compound & symmetry & system & theory & result \\
\hline
HgAsF$_{6}$ & R$\bar{3}$ & - & r2SCAN+rVV10 & energy of formation -2.01 eV/atom \\
(C$_{2}$H$_{6}$)(CH$_{4}$)(HCl)$_{2}$(PCl$_{2}$F) & P1 & (0 1 $\bar{1}$) surface & r2SCAN+rVV10 & surface energy 0.07 J/m2 \\